{"formula": "Ni-Rh-Ir compound NiRhIr2", "sg": "I-4m2, tetragonal", "xc": "DFT-r2SCAN", "interband ε2 at 3 eV": 17, "interband ε2 at 5 eV": 5.4}